r2SCAN, of the electrons alone, at long wavelengths run on Rb2NaTlF6 [Fm-3m] finished: refractive index (RI) = 1.481, refractive index anisotropy (Δn) = 0.000
PBEsol run on La₄YAcIn₂ [I4/mmm, no. 139] finished: mean atomic volume = 31.1 Å³ per atom
linear response in PBEsol run on fcc MoH finished: λep = 0.84
HSE06 run on LuTi2O5Cl [Cm] finished: calculated Eg^dir = 4.64 eV
the Bethe-Salpeter equation for an X-ray absorption spectrum (on r2SCAN's bands) run on K₂LiAlH₆ [Fm-3m, no. 225] finished: σ_abs at the first Li K-edge XAS peak (BSE) = 12.77 Mb
r2SCAN, from the optical spectrum run on SrNb₃O₆ [P-62m, no. 189] finished: plasma frequency of the conduction electrons = 1.92 eV
r2SCAN run on LaZnSbO [P4/nmm, no. 129] finished: ΔHf = -1.95 eV per atom
r2SCAN run on IrInGa₂ [P4₂/mnm, no. 136] finished: crystal density = 9.88 g/cm³, E_hull (compound itself excluded from the hull) = 84 meV per atom, cohesion energy = 4.10 eV per atom
HSE06 run on Zn₆SiO₈ [P-42m, no. 111] finished: calculated bandgap energy = 3.29 eV
r2SCAN run on CaLa2SnO6 [R-3] finished: mean atomic volume = 14.5 Å³ per atom
r2SCAN run on SrPd2Ag3 [Amm2] finished: crystal density = 8.53 g/cm³, E_hull (compound itself excluded from the hull) = -11 meV per atom, DOS at EF = 0.27 per eV per atom
r2SCAN run on Au₂GaAl₃ [I-42d, no. 122] finished: crystal density = 8.30 g/cm³, E_hull (compound itself excluded from the hull) = 3 meV per atom, cohesion energy = 3.83 eV per atom, DOS at EF = 0.31 per eV per atom
r2SCAN+rVV10 run on Cd2GeSiAs4 [I-4] finished: crystal density = 5.34 g/cm³, E_hull (compound itself excluded from the hull) = 0 meV per atom, cohesion energy = 3.13 eV per atom
G₀W₀@r2SCAN (with r2SCAN's spin-orbit coupling added) run on Cs₂LiNbO₄ [Cmc2₁, no. 36] finished: calculated direct QP gap (G₀W₀+SOC) = 6.86 eV, calculated difference between the direct and fundamental band gaps (G0W0+SOC) = 0.01 eV
r2SCAN run on LiPtBe2 [Fm-3m] finished: ΔHf = -0.53 eV per atom
r2SCAN+rVV10 run on alpha-ZrNCl [Pmmn, no. 59] finished: electron density-of-states effective mass = 1.57 m0, electron effective mass in the lightest direction = 0.35 m0, splitting between the lowest and next conduction bands at the conduction band minimum = 1.21 eV, m*_DOS,h = 1.54 m0, hole effective mass in the lightest direction = 0.38 m0, hole effective mass in the heaviest direction = 46.5 m0